Computed values

We ran r2SCAN meta-GGA on tetragonal MnSnO₄ (manganese tin oxide) in I4₁md and found that its D_calc is 6.17 g cm⁻³, its E_compound − E_competing phases is 69 meV/atom and its cohesive energy per atom is 4.85 eV atom⁻¹.